Simulation summary

Calculations on tetragonal Hf2Pt2GaBi (No. 115) with SCAN (remark: doubtful: it includes the strain energy of another functional's geometry) yield an energy of formation of -1.06 eV per atom.
Calculations on tetragonal Tl3SeO4F (No. 140) with LDA yield an energy of formation of -1.05 eV per atom.
Calculations on orthorhombic Zr2ZnN (No. 63) with r²SCAN yield an energy of formation of -1.15 eV per atom.
With PET-OMat-S (machine-learned potential), we obtain for tetragonal Y2IrCo (No. 123) an energy of formation of -0.49 eV per atom.
With rVV10, we obtain for triclinic C4H12F4O2Se2Sn2 (No. 2) an energy of formation of -0.75 eV per atom.
Calculations on MnGe2SeTe2 (Immm) with TM (remark: not the ground state; doubtful: it includes the strain energy of another functional's geometry) yield an energy of formation of -0.11 eV per atom.
With r²SCAN, we obtain for monoclinic Co5Fe2 (No. 12) (remark: doubtful: it includes the strain energy of another functional's geometry) an energy of formation of -0.01 eV per atom.
Calculations on SrCuSe2 (P4/mmm) with r²SCAN yield an energy of formation of -1.14 eV per atom.
With MACE-MPA-0 (machine-learned potential), we obtain for HfS2 (R-3m) (remark: doubtful: it includes the strain energy of another functional's geometry) an energy of formation of -1.57 eV per atom.
Calculations on tetragonal Ti2CrRh (No. 123) with PET-OMat-S (machine-learned potential) yield an energy of formation of -0.46 eV per atom.
Calculations on CsLaCdCl6 (P312) with LDA (remark: doubtful: it includes the strain energy of another functional's geometry) yield an energy of formation of -2.01 eV per atom.
Calculations on cubic CrIr7 (No. 225) with PET-OMat-S (machine-learned potential) yield an energy of formation of -0.10 eV per atom.